DFT results

## NaCl-type chromium monocarbide
AM05 results
magnetic moment per atom: 0.3 Bohr magnetons per atom

## tetragonal MnPt9Au2 in P4/mmm
DFT-LDA results
magnetic moment per atom: 0.4 Bohr magnetons per atom

## trigonal PbFe2Cl6 in P-31m
DFT-LDA results
magnetic moment per atom: 0.9 Bohr magnetons per atom

## rhombohedral TiNbMo2O6 in R3, at 5 GPa
HSE06 hybrid DFT results
magnetic moment per atom: 0.3 Bohr magnetons per atom

## tetragonal TiAlTa2O8 in I-4
DFT (PBEsol) results
magnetic moment per atom: 0.1 Bohr magnetons per atom

## monoclinic Mo2VTe6 in C2/m
MGGAC results
magnetic moment per atom: 0.2 Bohr magnetons per atom

## monoclinic UV2O6 in C2/m
DFT (PBEsol) results
magnetic moment per atom: 0.4 Bohr magnetons per atom

## trigonal RhNiAl in P3m1
r2SCAN meta-GGA results
remark: doubtful
magnetic moment per atom: 0.3 Bohr magnetons per atom

## tetragonal Co8Ag in I4/mmm, on the lattice of Ir8Ag
r2SCAN meta-GGA results
magnetic moment per atom: 1.8 Bohr magnetons per atom

## monoclinic FeCoC in P2/m, spins 90° spiral
WC results
magnetic moment per atom: 0.0 Bohr magnetons per atom

## tetragonal Co5NiCu in I4mm
BEEF-vdW results
magnetic moment per atom: 1.2 Bohr magnetons per atom

## triclinic C20H16Br4FeS8Se8 in P-1, -1% uniaxial strain along [010]
HSE06+D3(BJ) results
magnetic moment per atom: 0.1 Bohr magnetons per atom